DFT results

At the a mean-field microkinetic model on optB88-vdW//rev-vdW-DF2 (worse than guessing on published processes) level, thermal ALD of Mo on Mo(110) from MoH2Cp2, then N2O (doses: 10 Pa for 2 s then 100 Pa for 10 s, with 5 s purges) (remark: this model missed its lab check; the model has no sink for the precursor's carbon, so any that stays limits growth; saturation is unsure, as dense layers rebuild the surface; self-limited growth) shows a net GPC (Mo, 400 °C) of 1.6 atoms/nm².

At the a mean-field microkinetic model on r2SCAN+rVV10//rev-vdW-DF2 (worse than guessing on published processes) level, thermal ALD of MoSi2 on Si-terminated tetragonal MoSi2(112) from MoBr4, then SiH3CH3 (doses: 10 Pa for 2 s then 100 Pa for 10 s, with 5 s purges) (remark: this model missed its lab check; growth from the precursor alone may be false; some by-products' volatility is assumed; saturation is unsure, as dense layers rebuild the surface; no growth of MoSi2, with solid C favoured; that may be false, as this functional puts deposition too far uphill) shows a net GPC (Mo, 100 °C) of 0.00 atoms/nm² and a net GPC (Si, 100 °C) of 0.00 atoms/nm².

At the a mean-field microkinetic model on optB88-vdW//rev-vdW-DF2 (worse than guessing on published processes) level, thermal ALD of Mo3Si on Si-terminated Mo3Si(110) from Mo(N(CH3)2)4, then SiH4, then H2 (doses: 10 Pa for 2 s then 100 Pa for 10 s then 100 Pa for 10 s, with 5 s purges) (remark: this model missed its lab check; growth from the precursor alone may be false; the model has no sink for the precursor's carbon, so any that stays limits growth; saturation is unsure, as dense layers rebuild the surface; unlimited, CVD-like growth from an endless supply of gas, off the film's composition, with solid C favoured; the precursor alone deposits more if its residues can form a compound) shows a net GPC (Mo, 100 °C) of 0.58 atoms/nm² and a net GPC (Si, 100 °C) of 1.2 atoms/nm².